mBEEF gives Ba2Ca2Ag4Te3SF4 (I4mm) (remark: doubtful: it includes the strain energy of another functional's geometry) a formation energy referenced to the P4mm phases of BaCaAg2Te2F2 and BaCaAg2S2F2 of 19.11 meV per atom.
hybrid DFT (HSE06) predicts that orthorhombic BaCaAg2TeSF2 (Imm2) (remark: doubtful: the cell and its end members may not have kept one structure) has a formation energy referenced to the P4mm phases of BaCaAg2Te2F2 and BaCaAg2S2F2 of 23.53 meV per atom.
hybrid DFT (HSE06) predicts that tetragonal Ba2Ca2Ag4TeS3F4 (I4mm) has a formation energy referenced to the P4mm phases of BaCaAg2Te2F2 and BaCaAg2S2F2 of 26.42 meV per atom.